Crystal & Space group & Case & Functional & Remark & Total magnetic moment per atom [μ_B/atom] & lab value \\
\hline
MnGaAl$_3$O$_7$ & No. 67 & - & PBE+U & - & 0.42 & - \\
TaRuO$_4$ & No. 65 & - & PBEsol & - & 0.15 & - \\
LaMnPS & P4/nmm & at 4 GPa & PBEsol & - & 0.42 & - \\
CrBr$_2$ & No. 2 & - & vdW-DF-cx+U & - & 0.00 & - \\
Ca2TiMnO6 & Fm-3m & on the lattice of Sr2TiMnO6 & PBEsol+U & - & 0.30 & - \\
CoPd & No. 187 & - & PBE & - & 1.14 & CoPd (phase not stated): saturation moment per atom = 1.16 μB \\
LaFe$_3$B$_4$O$_{12}$ & No. 155 & +1.5% equibiaxial strain in (0001) & r2SCAN & not the ground state & 0.75 & - \\
rhombohedral BiFeO$_3$ & - & - & r2SCAN & not the ground state & 1.00 & BiFeO3 (perovskite): saturation moment per atom = 0.01 μB (in a saturating field, 5 K, weak ferromagnetism of canted antiferromagnet, epitaxial film, SQUID magnetometry) \\